gas-phase reaction SiH3I → SiHI + H2
functional: CCSD(T)//PBE0-D3(BJ)
remark: not checked against measurements
molar reaction enthalpy at 298 K: 186.3 kJ/mol

OH⁻ attack on Ge(OH)3-H in water leading to Ge–H cleavage, with 3 extra explicit water molecules and 1 M etchant, via an associative route
functional: DLPNO-CCSD(T)/CBS//B3LYP-D4 plus ωB97M-V/SMD solvation
remark: this method missed its lab check; the change with temperature is unreliable; ωB97M-V's barriers for Ge and SiGe are far above those from measured etch rates
lg(k/s⁻¹) per bond from Eyring theory at 80 °C and c(etchant) = 1 mol/L: -4.0

subsurface boron occupying an interstitial position in Pt(111), areal boron concentration 2.1 nm⁻², lowest-energy configuration with the atom 2.15–4.3 Å below the surface
functional: BEEF-vdW on rescaled rev-vdW-DF2 geometries
remark: the same calculation in rev-vdW-DF2 missed its lab check on pure metals
incorporation energy of B with μ_B = E(BH3) − 3/2 E(H2) (gas-phase molecules, negative when exothermic): -1.42 eV
energy relative to adsorbed B: -0.06 eV

surface reaction NH3_ads + Cl_ads → NH2_ads + HCl_ads on Si-terminated C54-TiSi2(111)
functional: rev-vdW-DF2
transition-state N–H bond length for the bond being broken: 1.67 Å
TS H···Cl distance (bond formation): 1.38 Å
imaginary frequency of the transition state (magnitude, rigid slab): 164 1/cm
net adsorbate charge at the transition state from Bader analysis: -0.76 e
zero-point energy correction to the forward activation energy: -0.15 eV

gaseous Ru(O)H2, name: dihydridooxoruthenium
functional: binary-encounter-Bethe (BEB) theory on Hartree-Fock orbitals with an ωB97M-V threshold
remark: not checked against measurements; Hartree-Fock's electronic state may differ from DFT's
total electron ionization cross section at 70 eV: 7.02 Å²
total electron ionization cross section at 100 eV: 7.02 Å²
total electron ionization cross section at 200 eV: 5.88 Å²
total electron ionization cross section at 500 eV: 3.62 Å²
total electron ionization cross section at 1000 eV: 2.24 Å²

a-In–Ga–Zn–O with cation ratio In:Ga:Zn = 1:3:2, O atom (bonded to 3 Ga at 1.85 to 1.97 Å), quenched sample no. 3, free of defects
functional: r2SCAN with semicore states
remark: such values missed their lab check; a learned potential made the glass
¹⁷O quadrupolar coupling constant C_Q: 5.59 MHz

Mg dopant on the Al sublattice at the (10-10)-plane 180° domain wall in wurtzite AlN, zigzag polarity inversion boundary (IDB*), -2% biaxial strain normal to [0001], defect charge -1 e, one defect for every 92 Å² of boundary, boundary forced to advance as a plane
functional: LDA on r2SCAN+rVV10 geometries
remark: not checked against measurements; uncorrected for its images' field, which can attract the wall
energy barrier for the DW to step through the point defect, easy direction of motion: 3.605 eV
barrier to the wall stepping through the defect in the less favourable direction: 3.804 eV
highest overall energy barrier for domain-wall motion past the defect in the easier direction: 3.820 eV
overall energy barrier for the domain wall to pass the defect, harder direction: 3.828 eV

adsorbed RhCl(PF3) on Rh(211)
functional: rev-vdW-DF2
remark: some starts fell apart, so it may be short-lived
shortest bond from adsorbate Rh to surface Rh: 2.61 Å
d_min(Cl–Rh), adsorbate Cl to surface Rh: 2.33 Å
adsorbate Rh–Cl bond length: 2.43 Å
adsorbate Rh–P bond length: 2.15 Å
adsorbate F–P bond length: 1.58 Å

the gas-phase dissociation InHEt → InEt + H
functional: r2SCAN-D4//ωB97X-D3(BJ)
remark: not checked against measurements
energy required to break the bond at T = 0 K: 1.58 eV

orthorhombic La2Zn5Sn in Cmcm, geometry optimized at the r²SCAN level, axis convention a < c < b
functional: r2SCAN meta-GGA
⟨vF⟩: 4.16 ×10⁵ m/s

isolated slab with 5 metal-atom layers built from bulk P21/c Hf0.5Zr0.5O2 in the (111) orientation, alternately stacked Hf and Zr planes, 2 F replacing one O at a coverage of 2 substitution(s) per 49 Å² cell on each face
functional: one-shot HSE06 on r2SCAN+rVV10 orbitals and geometries
remark: not checked against measurements
surface energy σ (mean of both faces, relative to the crystal and free HF and H2O at 0 K): 0.0 J m-2
energy above the monoclinic bulk (space group P21/c), with HF and H2O referenced to the free molecules at 0 K: -1.2 meV per cation
substitution energy per O replaced with 2 F, relative to the clean slab, with HF as reactant and H2O as by-product (negative if exothermic): -1.984 eV
ΔIP vs. bare film (bulk VBM reference, mean of both surfaces): 1.21 eV

H2O adsorbed on Si(111)-(1×1)-Cl with monolayer Cl termination of the top Si atoms, associative (non-dissociative) adsorption at 0.87 nm⁻²
functional: CCSD(T)-corrected RPA+rSE//r2SCAN+rVV10
remark: not checked against measurements
adsorption energy E_ads (negative = exothermic): -0.12 eV

surface-bound CH4 on (10-11)-oriented hexagonal MoSi2 with silicon termination
functional: optB88-vdW//rev-vdW-DF2
remark: the same calculation in rev-vdW-DF2 missed its lab check
E_ads (negative if bound): -0.19 eV

4H-SiC, hydrogen–vacancy complex (H(i)–v(Si)), 4H polytype, charge -3, Cs symmetry, local vibrational mode: the 3rd highest of 3 found about its light atoms, a bend or wag of H across its bond to C
functional: RPBE at r2SCAN's lattice
remark: further local modes may be missing
vibrational frequency in the harmonic approximation: 991 1/cm

Sc2Os5B4 in Pbam, r2SCAN structure, axes c < a < b
functional: HSE06 hybrid DFT
remark: its Fermi surface is small, so slight doping could change this greatly
⟨vF⟩: 2.40 ×10⁵ m/s

the aqueous cleavage of the Si-Si bond of SiH2-Si on an edge of a ten-atom cage cut from silicon and capped with H, as on a (100) face (a cluster model of silicon) by water, 3 further explicit waters, in pure water, direct path with no adduct
functional: r2SCAN-D4/SMD//B3LYP-D4
remark: this method missed its lab check; no saddle was found, so a constrained structure stands in for it
Gibbs energy of the first transition state relative to the separated reactants (Si-O forms, Si-Si breaks and 2 H transfers, 25 °C): 120.3 kJ/mol

wurtzite GaN with Sr on 25% of the cation sites and Ge on 25% of the cation sites, stress-free, one quasi-random Ga24Sr12Ge12N48 cell
functional: HSE06 hybrid DFT
remark: not checked against measurements
unit-cell dimension a: 3.394 Å
c-axis lattice parameter: 5.358 Å

reaction Ru(CH2CHCHCH2)(PhEt)* → Ru(CH2CHCHCH2)* + PhEt* on Ru(0001) precovered with 3.8 NH per nm², 1.59 nm² cell, PhEt: ethylbenzene
functional: RPBE//rev-vdW-DF2
remark: the clean surface was searched harder than the layer; the top lies below the separated reactants or products
transition-state energy relative to that on the clean surface, both referenced to the gas phase: 1.31 eV

amorphous InGaZnO4 with a low mass density of 5.24 g cm⁻³, In atom (neighbours O at 2.00, 2.03, 2.15 and 2.20 Å; nearest metal Zn at 3.11 Å; 2.33 Å from the defect) at an O vacancy (charge +2; the missing O was bonded to 1 In, 1 Ga and 1 Zn; nearest metals In at 2.3 Å, Zn at 2.4 Å, Ga at 2.8 Å, In at 3.1 Å and Ga at 3.4 Å)
functional: r2SCAN meta-GGA
remark: not checked against measurements; a learned potential made the glass; without the cell's charged background, about 0.2 eV higher per unit of positive charge; with the core hole its sign may differ
initial-state In 1s binding energy relative to the average for indium in the defect-free film: 1.24 eV
initial-state In 1s core-level binding energy shift relative to the same atom in the defect-free structure: 1.16 eV

vdW heterojunction of 1L ZrSe2 on 1L GaSe with antiparallel AbbA-BaC stacking order, stacking notation starts at the bottom, capitals mark anions, common in-plane lattice imposed on the layers
functional: optB86b-vdW
remark: not checked against measurements
Ev vs. top-surface vacuum level: -5.718 eV
conduction-band minimum (CBM) measured from the upper-surface vacuum level: -5.309 eV

hexagonal LuPt2B in P6222, r2SCAN-relaxed structure
functional: r2SCAN meta-GGA
ρλ along the a axis at constant λ: 63.8 ×10⁻¹⁶ Ω m²
ρ₀λ product along c (constant mean free path approximation): 52.8 ×10⁻¹⁶ Ω m²
resistivity-mean free path product ρλ in the constant-λ approximation (from the orientationally averaged conductivity): 59.7 ×10⁻¹⁶ Ω m²

monoclinic HfO2, hydrogen–strontium complex (H(i)–Sr(Hf)), N↑ − N↓ equivalent to 1 μB at q = 0 and 0 μB at q = -1
functional: DD-r2SCAN
remark: one charge is never the lowest (negative U)
(0/-1) CTL above the VBM: 1.39 eV
(0/-1) CTL below the CBM: 5.19 eV

hexagonal MoP in P-6m2, free-standing 0.84 nm thick (10-10) film, 6 atomic planes, asymmetric terminations, P-terminated upper surface with an ordered array of 9.7 N adatoms per nm², 300 K, current parallel to [1-210]
functional: PBEsol on rescaled r2SCAN geometries
remark: not checked against measurements
Sharvin conductance per unit width: 5.55 G₀/nm
Sharvin conductance per unit cross section GSh/A: 0.515 ×10¹⁵ S/m²
ballistic conductance per unit area relative to bulk: 0.820
electrical conductivity normalized to the bulk value for the same constant relaxation time: 0.662
ballistic conductance normalised by that of the bare film for the same transport direction: 0.698

β-Ga2O3 in C2/m, F on O's site next to a vacancy of Ga, charge +1, spin 3/2, on the Ga site with 4 O at a mean 1.84 Å and the O site with 3 Ga at a mean 1.91 Å, about Cs symmetry, nucleus: Ga with 6 O at 1.91 to 2.06 Å, 3.42 Å from the atom with the most spin, mean of 2 alike
functional: PBEsol on HSE06 geometries
remark: the ground state is unsure
spin density integrated over the atom's Voronoi cell: -0.005 electrons